First-principles data

| crystal | symmetry | theory | result |
|---|---|---|---|
| In2B2PSb3 | P3m1, trigonal | r²SCAN | ρ 5.654 g cm⁻³; average nearest-neighbor distance ⟨d_NN⟩ 2.326 angstrom; lattice constant a 3.986 angstrom; length of lattice vector c 13.82 angstrom; average distance from the B site to its 4 nearest neighbors 2.343 angstrom |
| YSc2Al2N5 | I4/mmm, tetragonal | r²SCAN | ρ 4.511 g cm⁻³; average nearest-neighbor distance ⟨d_NN⟩ 2.096 angstrom; lattice constant a 3.177 angstrom; length of lattice vector c 22.08 angstrom; average distance from the Al site to its 6 nearest neighbors 2.221 angstrom |